Simulation summary

Within PBE, a (100) slab of Ge2Si2TaW (about 8 Å thick (on the ordered crystal's own axes), with C for the outermost Ge) is found to have a work function of 4.5 eV.
Within PW91, a (100)-oriented surface of monoclinic TaW (C2/m, #12) (6.4 Å film) is found to have a density of states within about 0.2 eV of the Fermi level of 1.167 states/eV per atom.
A (100)-oriented surface of tetragonal FeLaSi (P4/nmm, #129) (12.1 Å film) was studied in PBEsol (remark: doubtful), where its surface energy equals 1.6 J/m².
Within PBE, a (11-20)-oriented surface of rhombohedral Cd2Hg2SeTe3 (R3m, #160) (9.3 Å film) is found to have a surface energy of 0.1 J/m².
Within HSE06@PBE, monoclinic ordered Cd0.75Hg0.25Te (Cm, #8) is found to have a theoretical band gap of 1.0 eV. In experiments on Cd0.75Hg0.25Te (alloy, F-43m), the optical gap is 1.03 eV (film, electrodeposited, annealed at 300 C, optical absorption).
Within MS2, trigonal C2SiW (P3m1, #156) is found to have a density of states within about 0.4 eV of the Fermi level of 0.289 states/eV per atom.
A neutral vacancy on the vanadium sublattice in hexagonal As2CCa3V (P-6m2, #187) (28-atom cell, from the pure elements) was studied in r²SCAN (remark: doubtful: it includes the strain energy of another functional's geometry), where its formation energy equals 1.4 eV.
Within PBEsol+D3, orthorhombic BrClCsIPb (Pmmm, #47) (remark: doubtful: it includes the strain energy of another functional's geometry) is found to have an energy of mixing from CsPbCl2Br and CsPbI2Br in the P4/mmm structure of 11.50 meV/atom.